Computed values

MnZn<sub>3</sub>S<sub>2</sub>Te<sub>2</sub> in R-3m by PET-OMat-S (machine-learned potential) → formation energy -0.30 eV per atom
In2TiS3 in P21/m by rev-vdW-DF2 → formation energy -0.94 eV per atom
Sc-Hf-Fe compound ScHf<sub>4</sub>Fe<sub>5</sub> in P4/mmm by DFT (PBEsol) → formation energy -0.34 eV per atom
W6TeS3 in Amm2 by rev-vdW-DF2 (remark: doubtful: it includes the strain energy of another functional's geometry) → formation energy 0.00 eV per atom
Cu<sub>4</sub>HF<sub>3</sub> in Pm-3m by DFT (PBEsol) → formation energy -0.40 eV per atom
Zr-Fe-Co compound Zr<sub>4</sub>FeCo in I422 by DFT (PBEsol) → formation energy -0.24 eV per atom
Ti5In3 in Cmmm by DFT-LDA (remark: doubtful: it includes the strain energy of another functional's geometry) → formation energy -0.17 eV per atom
potassium sodium silver carbide K<sub>2</sub>NaAg<sub>3</sub>C<sub>6</sub> in C2/m by MACE-MPA-0 (machine-learned potential) → formation energy 0.31 eV per atom
Mn-Al compound Mn<sub>5</sub>Al<sub>3</sub> in I4/mcm by r2SCAN meta-GGA → formation energy -0.12 eV per atom
Ta-Rh compound TaRh<sub>3</sub> in P6<sub>3</sub>/mmc by r2SCAN meta-GGA → formation energy -0.62 eV per atom
hafnium tin sulfide HfSn<sub>2</sub>S<sub>6</sub> in C2/m by r2SCAN+D3(BJ) → formation energy -0.98 eV per atom
Hg-Sc-Au compound HgScAu in P6<sub>3</sub>/mmc by DFT-LDA (remark: doubtful: it includes the strain energy of another functional's geometry) → formation energy -0.68 eV per atom